Crystal & Space group & System & Theory & Atomic volume [Å^3/atom] \\
\hline
BiCdCl$_6$In & P312, #149 & - & GGA-PBEsol & 30.9 \\
IrMg$_3$Rh$_2$ & Cmmm, #65 & - & PET-OMat-S (machine-learned potential) & 15.2 \\
InNaO$_4$Pb & I-4, #82 & - & SevenNet-l3i5+D3(BJ) (machine-learned potential) & 19.0 \\
AuGa$_3$Sc$_2$ & P3m1, #156 & - & vdW-DF2 & 20.3 \\
TiGeSi & Fdd2 & - & HSE06 hybrid DFT & 14.8 \\
Hg$_2$S$_5$SeZn$_4$ & R3m, #160 & under biaxial strain of +1% in the (0001) plane & DFT-LDA & 21.4 \\
AgF$_6$HfRb & P312, #149 & - & DFT-LDA & 17.8 \\
Li2Au2SnPbO4 & C2 & - & HISS+SOC & 15.8 \\